cubic zirconium(IV) nitride(110) surface; DFT (r2SCAN); surface energy: 2.2 J/m^2
VHf$_{4}$C$_{3}$P$_{2}$(10$\bar{1}$2) surface in No. 164; DFT (r2SCAN); surface energy: 1.8 J/m^2
PbPd$_{2}$Sc(211) surface in No. 225; DFT (r2SCAN); surface energy: 1.2 J/m^2
ordered HfTe$_{0.5}$Se$_{0.5}$(11$\bar{2}$0) surface in No. 187; DFT (r2SCAN); surface energy: 1.3 J/m^2
GaWMn$_{2}$(100) surface in No. 225; DFT (r2SCAN); surface energy: 2.0 J/m^2
calcium carbide(10$\bar{1}$) surface in No. 12; DFT (r2SCAN); surface energy: 0.7 J/m^2
strontium peroxide(001) surface in No. 5; DFT (r2SCAN) (remark: may be polar); surface energy: 0.3 J/m^2
SnIn$_{10}$S$_{14}$(101) surface in No. 6; r²SCAN+rVV10; surface energy: 0.5 J/m^2
ZrTiVMn3 in R3m, (21-31) surface; DFT (r2SCAN); surface energy: 2.2 J/m^2
CoMn$_{3}$Ge$_{2}$(0001) surface in No. 187; DFT (r2SCAN); surface energy: 1.1 J/m^2
BiSbCl$_{8}$(001) surface in No. 2; r²SCAN+rVV10; surface energy: 0.1 J/m^2
CuYO$_{3}$(201) surface in No. 62; r²SCAN+U; surface energy: 1.3 J/m^2
ordered Mg$_{0.5}$Hg$_{0.25}$Cd$_{0.25}$Te(11$\bar{2}$0) surface in No. 160; r²SCAN+rVV10; surface energy: 0.4 J/m^2
ordered CrSeI$_{0.5}$Br$_{0.5}$(010) surface in No. 25; r²SCAN+rVV10; surface energy: 0.5 J/m^2
Fe$_{7}$Ge(100) surface in No. 12; r²SCAN+rVV10; surface energy: 2.7 J/m^2
KGeH3 in Pnma, (101) surface; DFT (r2SCAN); surface energy: 0.2 J/m^2
Pt$_{3}$NiMn$_{4}$(101) surface in No. 139; DFT (r2SCAN); surface energy: 1.8 J/m^2
CdNdFrPo$_{3}$(011) surface in No. 63; r²SCAN+rVV10; surface energy: 0.4 J/m^2
Pd$_{4}$CoBa(10$\bar{1}$0) surface in No. 187; DFT (PBEsol); surface energy: 1.3 J/m^2
C14 Fe$_{2}$Ta(10$\bar{1}$2) surface; DFT (r2SCAN); surface energy: 3.0 J/m^2
Be$_{2}$SiC$_{2}$(101) surface in No. 115; r²SCAN+rVV10 (remark: may be polar); surface energy: 2.4 J/m^2
divanadium phosphide(051) surface in No. 38; DFT (r2SCAN); surface energy: 2.1 J/m^2
MnFe5 in P63mc, (20-21) surface; DFT (r2SCAN); surface energy: 2.0 J/m^2
Al2CS in P-3m1, (0001) surface; r²SCAN+rVV10; surface energy: 0.1 J/m^2
Sn$_{3}$MgTe$_{4}$(211) surface in No. 221; r²SCAN+rVV10; surface energy: 0.4 J/m^2
barium metaplumbate(121) surface in No. 74; DFT (r2SCAN); surface energy: 0.9 J/m^2
BiPt$_{3}$IrHfSc$_{3}$Sb$_{3}$(01$\bar{1}$1) surface in No. 160; DFT (PBEsol) (remark: may be polar); surface energy: 1.6 J/m^2
CsBC$_{2}$O$_{6}$(110) surface in No. 122; DFT (r2SCAN); surface energy: 0.4 J/m^2
MnCaSrGeO$_{6}$(100) surface in No. 7; DFT (r2SCAN) (remark: may be polar); surface energy: 1.3 J/m^2
Cr$_{3}$CdS$_{4}$(120) surface in No. 31; DFT (r2SCAN) (remark: perhaps lowered by a distortion); surface energy: 0.5 J/m^2
lithium tetrabromogallate(10$\bar{2}$) surface in No. 14; r²SCAN+rVV10; surface energy: 0.2 J/m^2
RhV(211) surface in No. 221; DFT (r2SCAN) (remark: perhaps lowered by a distortion); surface energy: 2.1 J/m^2